Relaxed structures from a DFT study of Al(N(CH3)2)3 adsorbed on Al/Ni-terminated NiAl(110) precovered with 1.2 iPr-dad per nm²

They can include metastable forms and reference structures, such as a clean host or a free molecule. Learned potentials proposed many of the starting structures, and made any amorphous part.

A slab (Al57C22H50N7Ni56), relaxed in rev-vdW-DF2 with the first 56 atoms held:
192
Lattice="14.112 0 0 -4.704 11.6418 0 0 0 32.5" pbc="T T F"
Ni 0 0 6
Ni 7.056 0 6
Al 4.704 0.832 6
Al 11.76 0.832 6
Ni 2.352 1.663 6
Ni 9.408 1.663 6
Al 0 2.495 6
Al 7.056 2.495 6
Ni 4.704 3.326 6
Ni 11.76 3.326 6
Al 2.352 4.158 6
Al 9.408 4.158 6
Ni 0 4.989 6
Ni 7.056 4.989 6
Al -2.352 5.821 6
Al 4.704 5.821 6
Ni 2.352 6.652 6
Ni 9.408 6.652 6
Al 0 7.484 6
Al 7.056 7.484 6
Ni -2.352 8.316 6
Ni 4.704 8.316 6
Al 2.352 9.147 6
Al 9.408 9.147 6
Ni 0 9.979 6
Ni 7.056 9.979 6
Al -2.352 10.81 6
Al 4.704 10.81 6
Ni 3.528 0 8.037
Ni 10.584 0 8.037
Al 1.176 0.832 8.037
Al 8.232 0.832 8.037
Ni 5.88 1.663 8.037
Ni 12.936 1.663 8.037
Al 3.528 2.495 8.037
Al 10.584 2.495 8.037
Ni 1.176 3.326 8.037
Ni 8.232 3.326 8.037
Al -1.176 4.158 8.037
Al 5.88 4.158 8.037
Ni 3.528 4.989 8.037
Ni 10.584 4.989 8.037
Al 1.176 5.821 8.037
Al 8.232 5.821 8.037
Ni -1.176 6.652 8.037
Ni 5.88 6.652 8.037
Al 3.528 7.484 8.037
Al 10.584 7.484 8.037
Ni 1.176 8.316 8.037
Ni 8.232 8.316 8.037
Al -1.176 9.147 8.037
Al 5.88 9.147 8.037
Ni -3.528 9.979 8.037
Ni 3.528 9.979 8.037
Al 1.176 10.81 8.037
Al 8.232 10.81 8.037
Ni 7.044 0.02 10.044
Al 11.78 0.814 10.03
Al -0.004 2.506 10.044
Ni 11.743 3.341 10.036
Al 2.342 4.165 10.019
Ni -0.021 5.003 10.029
Al 4.683 5.842 10.047
Ni 2.336 6.661 10.043
Al 7.032 7.505 10.045
Ni 4.687 8.314 10.044
Al 2.343 9.157 10.044
Ni 7.067 9.981 10.043
Ni 0.05 0.002 10.116
Al 4.726 0.868 10.077
Ni 2.342 1.632 10.086
Ni 9.409 1.644 10.051
Al 7.07 2.512 10.067
Ni 4.742 3.368 10.074
Al 9.389 4.153 10.084
Al 11.718 5.806 10.072
Ni 9.345 6.63 10.063
Al 0.006 7.486 10.06
Ni -2.322 8.328 10.062
Al 9.431 9.167 10.071
Ni -0.019 10.006 10.106
Al -2.336 10.811 10.124
Al 4.707 10.783 10.053
Ni 7.052 4.981 10.169
Ni 12.958 1.664 11.937
Ni 1.158 3.391 11.939
Ni 3.445 5.017 11.958
Ni -1.198 6.633 11.952
Ni 5.827 6.708 11.969
Al 10.56 7.478 12.025
Ni 1.203 8.336 11.986
Ni 8.216 8.348 11.96
Ni 3.521 9.897 11.993
Ni 5.921 11.589 11.968
Ni 3.568 0.134 12.065
Al 8.296 0.638 12.127
Ni 5.962 1.719 12.055
Al 10.723 2.388 12.122
Al 3.484 2.562 12.059
Ni 8.455 2.989 12.069
Ni 10.519 4.961 12.084
Ni -3.526 9.998 12.109
Al 1.209 10.828 12.149
Al -1.194 4.163 12.169
Al 5.756 4.297 12.23
Al 1.129 5.852 12.205
Al 8.123 5.949 12.222
Al 3.505 7.461 12.225
Al -1.116 9.07 12.195
Al 5.882 9.143 12.21
Al 8.237 10.81 12.181
Al 1.126 0.901 12.344
N 6.248 3.146 13.69
N 9.02 5.116 13.693
N -2.138 9.811 13.651
C 7.628 2.912 13.945
C 8.798 3.734 13.943
C -1.487 11.096 13.987
N 1.33 0.97 14.301
H 4.337 2.745 14.394
H -2.621 7.939 14.371
H 7.822 1.973 14.484
H -0.201 2.327 14.478
H 9.616 3.246 14.497
H 9.596 6.929 14.491
H -0.542 10.915 14.522
C 2.45 0.45 14.724
H 11.536 5.378 14.813
C -2.407 8.927 14.83
H 5.804 0.767 14.946
C 5.335 2.895 14.855
C 9.425 5.913 14.895
H 1.914 3.524 15.049
H 9.611 9.492 14.989
H -0.292 8.456 15.13
C 0.52 1.857 15.17
H 4.977 5.013 15.206
H 7.359 6.347 15.425
C 10.715 5.422 15.546
C 5.682 1.625 15.627
C -3.623 9.354 15.64
H 13.263 0.251 15.713
H 2.872 0.811 15.677
C -1.179 8.734 15.724
C 1.345 2.971 15.814
C 5.232 4.107 15.777
C 8.287 6.003 15.906
H 10.591 4.426 16.001
C -0.275 1.054 16.198
H 6.602 1.74 16.22
H -3.429 10.297 16.172
H 4.872 1.396 16.335
H 0.668 3.681 16.313
H 6.176 4.28 16.31
H -0.945 9.641 16.304
H 8.105 5.022 16.371
H 11.004 6.111 16.355
H -1.374 7.925 16.444
H 10.252 8.594 16.401
H 4.443 3.939 16.528
H 2.041 2.589 16.578
H 13.128 1.719 16.715
H 8.546 6.711 16.709
H 0.386 0.606 16.957
H 7.016 2.92 18.346
H 4.215 1.872 18.53
H 2.638 1.093 18.842
H 4.143 0.149 19.004
H 6.582 5.27 19.046
C 3.694 1.151 19.179
C 6.982 2.641 19.42
H 6.628 1.602 19.486
H 8.028 2.665 19.789
C 6.573 4.913 20.096
N 6.129 3.533 20.181
H 7.601 5.042 20.492
N 3.783 1.558 20.568
H 5.907 5.577 20.666
Al 4.705 2.991 21.119
H 1.983 0.611 21.194
C 3.062 0.657 21.448
H -1.25 11.264 21.382
H 2.162 3.339 22.414
H 3.148 0.979 22.496
N 4.192 3.89 22.575
H 6.123 4.617 23.024
C 2.826 3.924 23.065
H 2.434 4.959 23.102
C 5.092 4.672 23.403
H 4.798 5.741 23.434
H 2.747 3.511 24.092
H 5.1 4.308 24.45

A slab (Al57C22H50N7Ni56), relaxed in rev-vdW-DF2 with the first 56 atoms held:
192
Lattice="14.112 0 0 -4.704 11.6418 0 0 0 32.5" pbc="T T F"
Ni 0 0 6
Ni 7.056 0 6
Al 4.704 0.832 6
Al 11.76 0.832 6
Ni 2.352 1.663 6
Ni 9.408 1.663 6
Al 0 2.495 6
Al 7.056 2.495 6
Ni 4.704 3.326 6
Ni 11.76 3.326 6
Al 2.352 4.158 6
Al 9.408 4.158 6
Ni 0 4.989 6
Ni 7.056 4.989 6
Al -2.352 5.821 6
Al 4.704 5.821 6
Ni 2.352 6.652 6
Ni 9.408 6.652 6
Al 0 7.484 6
Al 7.056 7.484 6
Ni -2.352 8.316 6
Ni 4.704 8.316 6
Al 2.352 9.147 6
Al 9.408 9.147 6
Ni 0 9.979 6
Ni 7.056 9.979 6
Al -2.352 10.81 6
Al 4.704 10.81 6
Ni 3.528 0 8.037
Ni 10.584 0 8.037
Al 1.176 0.832 8.037
Al 8.232 0.832 8.037
Ni 5.88 1.663 8.037
Ni 12.936 1.663 8.037
Al 3.528 2.495 8.037
Al 10.584 2.495 8.037
Ni 1.176 3.326 8.037
Ni 8.232 3.326 8.037
Al -1.176 4.158 8.037
Al 5.88 4.158 8.037
Ni 3.528 4.989 8.037
Ni 10.584 4.989 8.037
Al 1.176 5.821 8.037
Al 8.232 5.821 8.037
Ni -1.176 6.652 8.037
Ni 5.88 6.652 8.037
Al 3.528 7.484 8.037
Al 10.584 7.484 8.037
Ni 1.176 8.316 8.037
Ni 8.232 8.316 8.037
Al -1.176 9.147 8.037
Al 5.88 9.147 8.037
Ni -3.528 9.979 8.037
Ni 3.528 9.979 8.037
Al 1.176 10.81 8.037
Al 8.232 10.81 8.037
Al 4.688 0.837 10.028
Ni 2.327 1.679 10.031
Al 7.033 2.498 10.041
Al 9.389 4.19 10.028
Al 11.744 5.845 10.046
Ni 9.394 6.659 10.038
Al 0.007 7.49 10.03
Ni -2.341 8.323 10.049
Al 9.417 9.126 10.049
Ni 0.01 9.978 10.047
Ni 7.063 9.997 10.02
Ni -4.696 11.628 10.049
Ni 2.346 11.64 10.004
Al 11.768 0.844 10.086
Ni 9.44 1.707 10.071
Al -0.024 2.486 10.069
Ni 4.683 3.369 10.15
Al 2.309 4.15 10.08
Ni -0.05 4.966 10.082
Ni 7.001 4.998 10.112
Al 4.686 5.829 10.133
Ni 2.389 6.661 10.076
Al 7.034 7.478 10.083
Ni 4.695 8.33 10.078
Al 2.353 9.166 10.053
Al -2.329 10.802 10.05
Al 4.729 10.853 10.068
Ni 11.765 3.322 10.168
Ni 5.831 1.633 11.938
Ni 8.215 3.335 11.92
Ni 10.544 5.042 11.958
Ni -1.17 6.716 11.959
Ni 1.158 8.336 11.972
Ni 8.247 8.274 11.988
Ni -3.478 9.918 11.976
Ni 3.541 10.035 11.951
Ni -1.095 11.614 11.988
Ni 10.601 0.069 12.081
Al 1.333 0.702 12.124
Al 8.17 0.854 12.087
Ni 13.175 1.341 12.07
Al 3.479 2.44 12.144
Ni 1.087 3.264 12.063
Ni 3.433 4.909 12.075
Al 1.155 5.877 12.065
Ni 5.89 6.645 12.097
Al 5.921 9.224 12.081
Al 8.299 10.641 12.128
Al 10.491 2.629 12.225
Al -1.27 4.301 12.225
Al 8.234 5.815 12.195
Al 10.587 7.477 12.207
Al 3.491 7.606 12.193
Al -1.154 9.156 12.211
Al 1.215 10.805 12.203
Al 5.942 4.118 12.361
N 4.534 6.878 13.643
N 10.971 1.506 13.696
N -0.375 3.469 13.706
C 12.351 1.25 13.934
C -0.603 2.089 13.956
C 3.797 5.657 13.988
N 5.6 4.015 14.291
H 0.689 5.114 14.396
H 5.267 8.676 14.358
H 12.54 0.314 14.485
H 0.219 1.596 14.496
H 6.888 2.423 14.493
H 2.856 5.886 14.513
H 9.093 1.656 14.554
C 4.44 4.538 14.626
H 5.001 10.906 14.704
C 4.9 7.733 14.818
C 10.106 1.385 14.914
C 0.146 4.27 14.866
H 6.887 6.881 15.009
H 4.589 1.58 15.079
H 1.913 3.016 15.114
H -1.684 5.433 15.066
H 2.875 8.515 15.072
C 6.239 3.008 15.17
H 3.875 4.066 15.444
C 5.335 11.611 15.48
H 10.495 3.421 15.569
C 1.143 3.507 15.732
H 7.859 4.362 15.718
C -0.975 4.882 15.703
C 6.037 7.16 15.65
C 3.694 8.103 15.684
C 5.261 2.032 15.826
H 6.309 11.274 15.872
C 10.528 2.398 15.972
C 7.128 3.699 16.205
H 5.708 6.27 16.208
H 3.313 7.234 16.243
H 5.835 1.218 16.293
H 11.553 2.187 16.317
H -1.523 4.111 16.261
H 4.615 11.581 16.312
H 0.648 2.743 16.352
H 1.639 4.212 16.416
H -0.547 5.591 16.43
H 6.379 7.907 16.383
H 3.99 8.865 16.421
H 4.658 2.501 16.62
H 9.865 2.343 16.848
H 7.676 2.944 16.787
H 6.527 4.297 16.908
H -2.004 7.446 18.224
H -2.757 9.029 18.537
C -2.514 8.051 19.001
H 0.175 8.257 19.148
H 10.651 7.549 19.246
H -0.568 9.85 19.436
C -0.419 8.845 19.879
N -1.685 8.205 20.184
H 0.189 8.968 20.787
H 9.639 9.164 20.957
H 8.416 7.878 21.144
H 0.477 6.578 21.562
C 9.194 8.462 21.676
Al -2.171 7.67 21.821
N 10.209 7.604 22.259
H 8.673 9.06 22.452
C 0.37 6.649 22.654
H 8.868 6.043 22.784
N -0.928 7.189 23.013
H 1.199 7.28 23.036
H 0.519 5.633 23.072
C 9.651 6.686 23.235
H 10.429 6.025 23.643
H 9.179 7.22 24.085
C -1.105 7.277 24.451
H -2.086 7.705 24.7
H -1.033 6.283 24.937
H -0.331 7.92 24.916
